compound & symmetry & theory & spin-splitting energy ΔE (VB) [meV] & conduction-electron spin splitting [meV] & coefficient α of the linear-in-k spin splitting in the conduction band [eV Å] \\
\hline
AcBa2TlO5 & Cmc21 & r2SCAN with spin–orbit coupling & 56 & 0.00 & 0.06 \\